Simulation summary

BeCu2SiS4 in Aem2 by HSE06 hybrid DFT -> density ρ 3.600 g/cm^3, mean NN distance 2.150 Å, a 7.354 Å, unit-cell parameter b 7.304 Å, cell parameter along the c axis 10.04 Å
HgO2Zn in I41/amd, No. 141 by r2SCAN meta-GGA -> density ρ 10.07 g/cm^3, mean NN distance 2.099 Å, a 4.583 Å, cell parameter along the c axis 9.359 Å, mean bond length between the Hg site and its 6 nearest neighbours 2.426 Å
ZrTe2 in R-3m by r2SCAN+D3(BJ) -> density ρ 6.003 g/cm^3, mean NN distance 2.904 Å, a 3.984 Å, cell parameter along the c axis 20.91 Å, mean bond length between the Te site and its 3 nearest neighbours 2.904 Å [experimental value: ZrTe2 (P-3m1): density 6.38 g/cm³]
Br6K2Te in I4/m, No. 87 by HSE06 hybrid DFT -> density ρ 3.543 g/cm^3, mean NN distance 2.872 Å, a 7.588 Å, cell parameter along the c axis 11.15 Å, average distance from the Br site to the atoms in its nearest-neighbour shell 2.701 Å
C3HfSi2 in P3m1, No. 156 by r2SCAN+rVV10 -> density ρ 6.507 g/cm^3, mean NN distance 1.871 Å, a 2.868 Å, cell parameter along the c axis 9.696 Å, mean bond length between the Hf site and its 7 nearest neighbours 2.799 Å
Pd3IrGe4 in C2/m by r2SCAN meta-GGA -> density ρ 10.12 g/cm^3, mean NN distance 2.525 Å, a 12.61 Å, unit-cell parameter b 3.804 Å, cell parameter along the c axis 5.551 Å, cell angle beta (conventional cell) 98.70 °
O5SeSn in C2/c, No. 15 by r2SCAN meta-GGA -> density ρ 4.582 g/cm^3, mean NN distance 1.733 Å, a 6.996 Å, unit-cell parameter b 8.791 Å, cell parameter along the c axis 7.185 Å, cell angle beta (conventional cell) 114.4 °
Ba2ZnSO6 in R-3m by HSE06 hybrid DFT -> density ρ 6.286 g/cm^3, mean NN distance 1.949 Å, a 5.596 Å, cell parameter along the c axis 27.36 Å, mean bond length between the S site and its 6 nearest neighbours 1.684 Å
Al2RhTi2 in R3m, No. 160 by DFT (PBEsol) -> density ρ 5.375 g/cm^3, mean NN distance 2.679 Å, a 2.881 Å, mean bond length between the Rh site and its 6 nearest neighbours 2.599 Å
C2CoLiO6 in R-3, No. 148 by r2SCAN meta-GGA -> density ρ 3.629 g/cm^3, mean NN distance 1.431 Å, a 4.490 Å, cell parameter along the c axis 14.62 Å, mean bond length between the Co site and its 6 nearest neighbours 1.914 Å
O4SnZr in P-421m, No. 113 by HSE06 hybrid DFT -> density ρ 6.093 g/cm^3, mean NN distance 2.070 Å
MnNi2Sb in Pm-3m, No. 221 by DFT (PBEsol) -> density ρ 8.843 g/cm^3, mean NN distance 2.522 Å, a 6.045 Å
AlMg2O6V in R3, No. 146 by DFT (PBEsol) -> density ρ 3.844 g/cm^3, mean NN distance 1.856 Å, a 4.936 Å, cell parameter along the c axis 13.66 Å, mean bond length between the Al site and its 3 nearest neighbours 1.834 Å
Al4In2NdY in P4/mmm, No. 123 by DFT (PBEsol) -> density ρ 5.686 g/cm^3, mean NN distance 3.077 Å, a 4.401 Å, cell parameter along the c axis 8.605 Å, mean bond length between the Nd site and its 12 nearest neighbours 3.090 Å
C4Cl3CoGeO4 in R3, No. 146 by HSE06+D3 -> density ρ 2.194 g/cm^3, mean NN distance 1.501 Å, a 10.06 Å, cell parameter along the c axis 9.072 Å, mean bond length between the Ge site and its 4 nearest neighbours 2.199 Å
AuRu4Ta in F-43m, No. 216 by DFT (PBEsol) -> density ρ 14.37 g/cm^3, mean NN distance 2.658 Å, a 7.124 Å, mean bond length between the Ru site and its 6 nearest neighbours 2.519 Å
Sc3InN4 in Pm-3m, +1% biaxial strain in the (001) plane by DFT (PBEsol) -> density ρ 5.409 g/cm^3, mean NN distance 2.248 Å, distance from nitrogen to the closest atom in its first coordination shell 2.248 Å, longest N bond length in the first coordination shell 2.285 Å, ε⊥ (normal to the (001) plane) -0.628 %
O8PSbSc2 in Cmmm, No. 65 by r2SCAN meta-GGA -> density ρ 4.809 g/cm^3, mean NN distance 1.831 Å, a 6.416 Å, unit-cell parameter b 6.692 Å, cell parameter along the c axis 5.961 Å, mean bond length between the P site and its 6 nearest neighbours 1.747 Å
AuSnSr2 in Amm2, No. 38 by r2SCAN meta-GGA -> density ρ 6.213 g/cm^3, mean NN distance 3.054 Å, a 4.773 Å, unit-cell parameter b 4.861 Å, cell parameter along the c axis 11.31 Å, mean bond length between the Sn site and its 2 nearest neighbours 2.788 Å
Ru3V in I4/mmm, No. 139 by r2SCAN meta-GGA -> density ρ 10.87 g/cm^3, mean NN distance 2.661 Å, a 3.763 Å, cell parameter along the c axis 7.641 Å, mean bond length between the Ru site and its 12 nearest neighbours 2.674 Å
ZrTa3 in Fm-3m by DFT (PBEsol) -> density ρ 14.20 g/cm^3, mean NN distance 2.888 Å, a 6.669 Å, mean bond length between the Zr site and its 8 nearest neighbours 2.888 Å
K2NbO6Ta in P4/mmm, No. 123 by r2SCAN meta-GGA -> density ρ 5.842 g/cm^3, mean NN distance 2.161 Å, a 3.993 Å, cell parameter along the c axis 7.987 Å, smallest separation between any niobium atom and another atom 1.997 Å
Al3Bi3In4P4 in R3m, No. 160 by r2SCAN meta-GGA -> density ρ 5.422 g/cm^3, mean NN distance 2.545 Å, a 4.297 Å, cell parameter along the c axis 74.17 Å, mean bond length between the Bi site and its 4 nearest neighbours 2.754 Å
GaHf4O8 in F-43m, No. 216 by r2SCAN meta-GGA -> density ρ 7.763 g/cm^3, mean NN distance 2.137 Å, a 9.205 Å, average distance from the O site to the atoms in its nearest-neighbour shell 2.155 Å
inverse Heusler CoMn2Si by DFT (PBEsol) -> density ρ 7.582 g/cm^3, mean NN distance 2.410 Å, a 5.567 Å, mean bond length between the Co site and its 8 nearest neighbours 2.410 Å
Mo2Se8Zr in C2/m, No. 12 by r2SCAN+D3(BJ) -> density ρ 5.427 g/cm^3, mean NN distance 2.440 Å, a 11.03 Å, unit-cell parameter b 7.653 Å, cell parameter along the c axis 6.751 Å, cell angle beta (conventional cell) 100.9 °
Li2PbGeS3Se in Cc by HSE06 hybrid DFT -> density ρ 4.452 g/cm^3, mean NN distance 2.370 Å, a 9.305 Å, unit-cell parameter b 9.388 Å, cell parameter along the c axis 8.010 Å, cell angle beta (conventional cell) 91.00 °
InGa3AsSb3 in Pmm2 by r2SCAN meta-GGA -> density ρ 5.509 g/cm^3, mean NN distance 2.626 Å, a 4.330 Å, unit-cell parameter b 4.331 Å, cell parameter along the c axis 12.28 Å, mean bond length between the Ga site and its 4 nearest neighbours 2.614 Å
CuIn3Sb2Se2 in P-4m2, No. 115 by r2SCAN meta-GGA -> density ρ 5.660 g/cm^3, mean NN distance 2.651 Å, a 4.452 Å, cell parameter along the c axis 11.98 Å, mean bond length between the Se site and its 4 nearest neighbours 2.583 Å
AuS in C2/m, No. 12 by r2SCAN+D3(BJ) -> density ρ 8.795 g/cm^3, mean NN distance 2.315 Å, a 8.206 Å, unit-cell parameter b 3.500 Å, cell parameter along the c axis 6.203 Å, cell angle beta (conventional cell) 103.9 °
Au2HgSnS2Te2 in Fmm2 by r2SCAN meta-GGA -> density ρ 7.500 g/cm^3, mean NN distance 2.565 Å, a 8.518 Å, unit-cell parameter b 8.836 Å, cell parameter along the c axis 12.15 Å, mean bond length between the Au site and its 4 nearest neighbours 2.631 Å
O8V3W in Immm, No. 71 by r2SCAN meta-GGA -> density ρ 6.195 g/cm^3, mean NN distance 1.923 Å, a 5.851 Å, unit-cell parameter b 6.467 Å, cell parameter along the c axis 6.583 Å, mean bond length between the V site and its 6 nearest neighbours 1.970 Å